Compound & Symmetry & System & Method & Remark & Result \\
\hline
4H-SiC & - & Pd_Si defect, polytype 4H, site Si_h, q = +2, N_def = 1E20 cm^-3, carrier scattering excluded & r2SCAN + T-matrix and Boltzmann transport & this method missed its lab check on dopants that give free carriers & mean inverse phonon lifetime at 2 THz from the defect mass difference alone 0.69 ns⁻¹; mean inverse phonon lifetime at 3 THz from the defect mass difference alone 5.1 ns⁻¹; mean inverse phonon lifetime at 4 THz from the defect mass difference alone 31 ns⁻¹; mean inverse phonon lifetime at 6 THz from the defect mass difference alone 370 ns⁻¹; mean inverse phonon lifetime at 8 THz from the defect mass difference alone 86 ns⁻¹; mean inverse phonon lifetime at 12 THz from the defect mass difference alone 63 ns⁻¹ \\
a-InGaZnO₄ & - & Zn atom (bonded to 4 O; to 3 O without the defect; 3.34 Å from the defect) at an O vacancy (charge +2; the missing O was bonded to 4 Zn; nearest metals Zn at 2.3 Å, Zn at 2.4 Å, Zn at 2.4 Å, Zn at 3.3 Å and Zn at 3.4 Å) & LAK on r2SCAN geometries & such values missed their lab check; a learned potential made the glass & ⁶⁷Zn C_Q -32.9 MHz \\
MoSi₂(110) surface step SiFN(CH₃)₂(a) → SiN(CH₃)₂(a) + F(a) (tetragonal phase, Mo/Si-terminated) & - & - & rev-vdW-DF2 & - & Si-F bond length in the transition state (breaking bond) 1.84 Å; imaginary frequency of the transition state (magnitude, rigid slab) 151 cm-1; transition-state net Bader charge of the adsorbate -0.43 e; zero-point energy correction to the forward activation energy -0.05 eV \\
Cu & No. 225 & platinum impurity atom on the (111) facet, Pt adsorbed at a terrace fcc site, one atom every 7.6 Å along the step direction, unreconstructed stepped (332) surface with 11.7 Å wide terraces separated by close-packed, {111}-microfaceted B steps & PBEsol & converged only to about 0.04 eV & change in work function (Φ − Φ_clean) 0.00 eV \\
Ge (Fd-3m) with Be on 3.12% of the Ge sites (1.4×10²¹ cm⁻³) & - & periodic array of neutral dopants, at the undoped r2SCAN lattice, no spin-orbit coupling, conduction band edge taken at L & LAK on r2SCAN geometries & not checked against measurements & hole Fermi energy (Ev − EF) with the acceptors replaced by host atoms and their holes compensated by jellium 0.712 eV \\
perovskite SrZrO₃ with 2 Ga substituting for Zr and 1 O vacancy per 8 formula units & - & putative ground state (lowest found), stress-free, Amm2 & r2SCAN+rVV10 & not checked against measurements & average length of the bonds to strontium 2.707 Å; shortest Sr bond length 2.454 Å; effective coordination number of Sr 8.4; largest deviation of Sr from its ideal lattice site 0.18 Å; average length of the bonds to zirconium 2.086 Å; shortest Zr bond length 2.057 Å \\
cubic Y₂O₃ & - & Cl_O defect, charge -1, spin 1, about C1 symmetry, nucleus: Y with 5 O at 2.18 to 2.45 Å and 1 Cl at 2.66 Å, with the most spin & PBEsol on HSE06 geometries & hardly checked against measurements for such a metal; the orbital term is left out, and may be large; the isotropic part lacks core polarization & A_iso(⁸⁹Y) -42.8 MHz; axial component b of the ⁸⁹Y hyperfine tensor (where A∥ = a + 2b) -2.31 MHz \\
MgZnO₂ & No. 26 & Ta_Zn defect, alloy with an ordered atomic arrangement & HSE06 & a lower state may be missing & zero-phonon line (ZPL) for hole capture at q = +2 3.11 eV; Franck–Condon shift for hole capture at charge +2 0.46 eV; ⟨ħω⟩ (h⁺ capture, initial q = +2) 58 meV; lower limit on the Huang–Rhys factor for hole capture by a center of charge +2 7.9; ΔEb (classical, nonradiative hole capture, q = +2) 3.79 eV; Eem (radiative h⁺ capture, initial charge +2) 2.65 eV \\